Calculated properties

Crystal & Symmetry & Theory & Remark & Theoretical bandgap energy [eV] \\
\hline
Tb$_{3}$Ni$_{2}$B$_{2}$N$_{3}$ & I4/mmm & r2SCAN meta-GGA & 4f levels left out & 0.00 \\